Computed values

Bi substituting for Ir (12-fold site) in Ir3Si (I4/mcm) (1 in 24) was studied in DFT (r2SCAN), where its unit-cell parameter a equals 5.323 Å, its c equals 7.936 Å, its average distance from the dopant site to its 12 nearest neighbors equals 2.830 Å and its relative variation of the volume per atom equals 2.466 %.
Within DFT (PBEsol), K2H2Co3V2O10 (C2/m) is found to have a unit-cell parameter a of 14.95 Å, a unit-cell parameter b of 5.805 Å and a c of 5.153 Å.
Au_{Sn} in kesterite Cu2ZnSnSe4 (I-4) (1/5 substitution) was studied in DFT (r2SCAN), where its unit-cell parameter a equals 5.676 Å, its c equals 11.37 Å, its average distance from the dopant site to its 4 nearest neighbors equals 2.552 Å and its relative variation of the volume per atom equals -0.878 %.
Within DFT (r2SCAN), In3Al2AsSb4 (I-4m2) is found to have a unit-cell parameter a of 4.451 Å and a c of 31.56 Å.